First-principles data

formula & space group & case & functional & remark & work function [eV] \\
\hline
(10$\bar{1}$1)-oriented Ta$_{5}$Nb$_{2}$Ni$_{6}$ surface & R$\bar{3}$m & 12.5 Å film & GGA-PBEsol & - & 4.4 \\
Ir$_{2}$NiGe$_{4}$ & - & film, in (001) orientation,, about 11 Å thick (on the ordered crystal's own axes), with Pt for the outermost Ir & HSE & - & 4.8 \\
(110)-oriented MgAu$_{2}$Sn surface & Fm$\bar{3}$m & 9.5 Å film & r²SCAN & - & 4.3 \\
(100)-oriented Pd$_{3}$Te$_{2}$ surface & Cmcm & 5.8 Å film & BEEF-vdW & - & 4.8 \\
In2PSb & P21/m & (010) surface, 11.0 Å film & LDA & - & 4.5 \\
(010)-oriented Y$_{3}$Ni$_{2}$Si$_{2}$ surface & Immm & 6.1 Å film & GGA-PBEsol & - & 3.7 \\
(100)-oriented RuIn$_{3}$ surface & Pnma & 7.3 Å film & GGA-PBEsol & doubtful & 4.1 \\
TiSi & Cmmm & (100) surface, 16.2 Å film & HSE & - & 3.8 \\
(100)-oriented Pd$_{4}$Au$_{3}$Sn surface & I4/mmm & 8.4 Å film & r2SCAN+D3(BJ) & - & 5.0 \\
(0001)-oriented Sr$_{2}$PtSn$_{6}$ surface & P$\bar{3}$m1 & 18.0 Å film & HSE & doubtful: the cells may differ in a second way, such as a distortion that only some of them made, so their differences needn't come from the stated change & 4.5 \\
Mo2Pd3 & I4/mmm & (101) surface, 8.1 Å film & r²SCAN & - & 4.5 \\
(100)-oriented Sc$_{5}$Al$_{3}$ surface & I4/mmm & 10.9 Å film & r²SCAN & - & 3.5 \\